Calculated properties

DFT-r2SCAN predicts that VRuGe (P-6m2, No. 187) has a lowest optical-branch frequency at the BZ center (negative for an imaginary mode) of 82.34 cm-1.